At the PET-OMAD-S (machine-learned potential) level, Au2 Ga1 Sr1 (R-3m) shows a bulk modulus of 60 GPa.